adsorbed S atom on Mo3Si(110) with Si termination, sulfur in the energetically favored site, area density 1.5 nm⁻² by rev-vdW-DF2 → height of S above the clean surface's top atoms 1.40 Å, distance from S to the nearest Si 2.16 Å, distance from S to the nearest Mo 2.50 Å, Bader charge of S -0.95 e